* BF6P(120) slab [#19]: r2SCAN+rVV10 (remark: perhaps lowered by a distortion) surface energy 0.1 J/m2
* In3TlF6(001) slab [#123]: r2SCAN+rVV10 surface energy 0.1 J/m2